Calculated properties

Crystal & System & Theory & Remark & Saddle-point distance R(H···C) of the bond formed in the reaction [Å] & Saddle-point distance R(In···N) of the bond formed in the reaction [Å] & TS bond length of the scissile N-H bond [Å] & TS bond length of the scissile In-C bond [Å] & Lower limit of the transition-state imaginary vibrational frequency [1/cm] \\
\hline
amorphous Si3N4 with 4.3 NH2 and 4.3 NH per nm² & reaction N-H* + InMe3 → N-InMe2* + CH4 (first ligand exchange), 1.16 nm² cell & r2SCAN+rVV10 & one patch of a glass that a learned potential made & 1.52 & 2.28 & 1.24 & 2.57 & 1257 \\